DFT results

Task: estimate the AM05 result for Ag3Pd2Sn (space group C2).
Answer: calculated band gap 0.0 eV

Task: estimate the HSE03 result for AuGa12PtSr2 (space group I4/mmm) (fixed Sr2PtAuAl12 cell).
Answer: calculated band gap 0.0 eV

Q: What does GW (G0W0@r2SCAN) give for HfO4Pt (space group Cmmm)?
A: The calculated band gap is 2.2 eV.

Task: estimate the GLLB-SC result for Bi3SbSeTe5 (space group Pm).
Answer: calculated band gap 0.6 eV

Q: What does HISS give for C12H14Ru (space group P212121) (external pressure of 1.5 GPa)?
A: The calculated band gap is 4.3 eV.

Task: estimate the LAK result for CdPb3S3Se (space group R3m).
Answer: calculated band gap 1.2 eV

Task: estimate the DD-RSH-CAM result for CSe2 (space group P42/mnm) (external pressure of 4 GPa).
Answer: calculated band gap 2.3 eV

Q: What does HSE03 give for Pt3Se8Ta (space group C2/m)?
A: The calculated band gap is 0.0 eV.

Q: What does HISS+SOC give for Sn2SSe (space group R3m)?
A: The calculated band gap is 0.5 eV.

Task: estimate the hybrid DFT (HSE06) result for ordered GaSb0.5PAs0.5 (space group Pmm2) (fixed Ga2AlP2As cell).
Answer: calculated band gap 0.0 eV

Q: What does hybrid DFT (HSE06) give for ordered Mg0.2Zn0.8Se0.4Te0.6 (space group R3m)?
A: The calculated band gap is 1.6 eV.

Task: estimate the HLE17 result for ordered ZrS0.2Se1.8 (space group P3m1).
Answer: calculated band gap 0.7 eV